PBEsol on HSE06 geometries run on GeO2/Ge(001) stack, O vacancy (charge 0; 4.9 Å into the amorphous GeO2 from the interface; nearest its centre are Ge at 1.6 Å, O at 2.6 Å and O at 2.9 Å) in a stack (remark: atoms' shifts narrowly missed their lab check; one small model of the interface; atoms move off their sites) finished: defect-induced initial-state ΔEB(Ge 2p) for one atom at a distance of 1.6 Å from the defect center = -2.23 eV, defect-induced initial-state ΔEB(O 1s) for one atom at a distance of 2.6 Å from the defect center = -0.97 eV, defect-induced initial-state ΔEB(O 1s) for one atom at a distance of 2.9 Å from the defect center = -0.06 eV, defect-induced initial-state ΔEB(Ge 2p) for one atom at a distance of 3.1 Å from the defect center = -0.36 eV, defect-induced initial-state ΔEB(O 1s) for one atom at a distance of 3.1 Å from the defect center = -1.42 eV, defect-induced initial-state ΔEB(Ge 2p) for one atom at a distance of 3.2 Å from the defect center = 0.19 eV